DFT results

formula; space group; case; method; remark; result
Sc4MgS7; Cm; -; r2SCAN+rVV10; -; heat of formation -2.07 eV/atom
KSbP2Se6; P21; -; DD-r2SCANH with spin-orbit coupling; -; calculated bandgap energy 2.75 eV
LaCuOS; P4/nmm; (100) surface; r2SCAN; -; surface energy γ 0.83 J/m^2
Rb2S2; P-62m; -; r2SCAN+rVV10; -; magnetic moment 0.00 μB/atom
Ca2YW2O12As; I41/a; -; HSE06; -; calculated bandgap energy 5.46 eV
magnesiochromite (Cr2MgO4); -; temperature: 300, mass of: Mg, mass: 54.9; Boltzmann equation in r2SCAN+U, with Mg's mass set to 54.9; without scattering by spins; "b-axis κ_L at 300 K (r2SCAN+U, phonon BTE, one element's mass altered) 51.63 W m-1 K-1; r²SCAN+U Boltzmann transport lattice thermal conductivity κ_lat along c at 300 K with one element assigned a different mass 51.63 W m-1 K-1"
V3Zn; Pm-3n; -; r2SCAN; -; volume per atom 13.9 A^3/atom
ErCs3S3; C2/m; -; r2SCAN+rVV10; -; "crystal density 4.01 g/cm³; signed distance to the hull of all other phases (positive above) 52 meV per atom"
CuTmTe2; P3m1; temperature: 300, grain: 20; Boltzmann equation in PET-OMat, on a structure that the potential relaxed and DFT didn't; -; "average phonon thermal conductivity at 300 K from Boltzmann transport with an ML potential 2.29 W m-1 K-1; κ_L along the highest-κ_L direction (BTE, MLIP, 300 K) 2.39 W m-1 K-1; smallest principal value of the MLIP-based BTE lattice thermal conductivity tensor at 300 K 2.09 W m-1 K-1; lattice thermal conductivity anisotropy ratio κ_max/κ_min at 300 K (BTE, machine-learned potential) 1.15; average lattice thermal conductivity without isotope scattering at 300 K from the Boltzmann transport equation with a machine-learned interatomic potential 2.30 W m-1 K-1; average phonon linewidth-to-frequency ratio at 300 K from the Boltzmann transport equation with a machine-learned interatomic potential 3.50 %"
Pm2Se3; Pnma; -; r2SCAN; -; "crystal density 6.63 g/cm³; signed distance to the hull of all other phases (positive above) -83 meV per atom"
AlAgTe2; I-42d; temperature: 600, bands: hse06, carriers: electrons, doping: 19; r2SCAN's bands fitted to HSE06's (with spin-orbit coupling); -; energy gap E_g of the band structure used, at the HSE06+SOC level 1.94 eV
Ru3Cr; P63/mmc; -; G0W0@r2SCAN; -; "τ_e at 2 eV (G₀W₀) 6.9 fs; G0W0 electron inelastic mean free path at 2 eV 1.76 nm; G0W0 electron inelastic mean free path at 5 eV 1.4 nm; quasihole lifetime at 2 eV from one-shot GW 5.0 fs; hot-hole inelastic mean free path λ_h at 2 eV from one-shot GW 1.5 nm"
Ta2ZrB4; Immm; -; the Boltzmann equation for a metal (r2SCAN, scaled by Ziman's formula, with PBEsol's spin-orbit correction); -; r2SCAN Ziman electron-phonon resistivity at 77 K, SOC-corrected where applicable 1.06 micro-ohm cm
CsCl-type RhMg; -; -; r2SCAN+rVV10; -; magnetic moment 0.00 μB/atom
La2Sr2O5; Cmce; temperature: 300, carriers: electrons, doping: 19; AMSET in r2SCAN with spin-orbit coupling; -; "AMSET-calculated electron mobility μ_e at 300 K 11 cm²/(V s); Seebeck coefficient calculated with AMSET at 300 K and an electron concentration of 10¹⁹ cm⁻³ -290 μV K⁻¹; AMSET-calculated power factor (PF) at 300 K, maximised over electron concentration 5.8 μW/(cm K²)"
SrNaP; P-62m; temperature: 300, bands: hse06, carriers: electrons, doping: 19; strained cells' levels (r2SCAN, without spin-orbit coupling); -; electron deformation potential 2.6 eV